Simulation summary

pristine MgO(100), recoil ejection of O from the surface, outermost O atom with 5 O-Mg bonds to the surface, recoil along the outward surface normal, 1.41 nm² cell, 0 K; HSE06 on r2SCAN geometries (remark: not checked against measurements); frozen-atom removal energy (to take neutral O far away with every atom frozen): 9.02 eV